We ran HSE06 on a single N2 molecule in an interstitial position in amorphous 1:5 In-Ga oxide (cavity-adjacent position occupied in the 0 charge state by molecular N2, both N atoms uncoordinated by metal, ε_F at the CBM, chemical potential taken from N2 gas) (remark: a learned potential made the glass; not checked against measurements; without dispersion; one site in one model) and found that its charged-state formation energy (q = 0) is 1.48 eV.
We ran r2SCAN-D4/SMD//B3LYP-D4 on the breaking of the Si-Ge bond in a cluster model of SiGe, Si(GeH3)F2-GeH3, on reaction with OH⁻ in the aqueous phase (3 additional explicit water molecules, 1 M etchant, associative mechanism) (remark: this method missed its lab check; rough, as its top isn't a saddle; ωB97M-V's barriers for Ge and SiGe are far above those from measured etch rates) and found that its maximum Gibbs energy rise from the reactants or any minimum to a later transition state at 25 °C is 37.9 kJ/mol and its common logarithm of the transition-state theory (TST) rate per bond per second in 1 molar etchant at 25 °C is 6.2.
We ran r2SCAN on HSE06 geometries on boron at an interstitial site (B_{i}) in 4H-CSi (4H polytype, charge 0, spin 1/2, about Cs symmetry, nucleus: C with 1 B at 1.39 Å and 2 Si at 1.77 Å, with the most spin) (remark: this charge is never the stable one) and found that its atomic spin population (Voronoi partitioning) is 0.456 electrons.
We ran HSE06 on r2SCAN geometries on an O atom (bonded to 1 In and 3 Zn; 3.39 Å from the defect) at an O vacancy holding two H (charge +2; as one H on metal and a hydroxyl; the missing O was bonded to 3 In and 1 Zn; nearest metals Zn at 2.1 Å, In at 2.1 Å, In at 2.2 Å, In at 2.7 Å and Zn at 2.8 Å) in amorphous In-Zn mixed oxide with a molar In-to-Zn ratio of 1:3 (remark: such values missed their lab check; a learned potential made the glass) and found that its ¹⁷O QCC (C_Q) is 2.23 MHz.